{"compound": "Sn8SSe6Te", "space_group": "Cmmm", "method": "PET-OMAD-S (machine-learned potential)", "isotropic shear modulus μ (Hill approximation) [GPa]": 22.49, "Young's modulus (Voigt–Reuss–Hill average) [GPa]": 59.01, "polycrystalline Poisson's ratio ν (Hill average)": 0.312, "longitudinal sound speed in the polycrystalline material [km s⁻¹]": 3.644, "aggregate shear-wave velocity V_S [km s⁻¹]": 1.905, "Debye temperature derived from elastic moduli [K]": 212.8}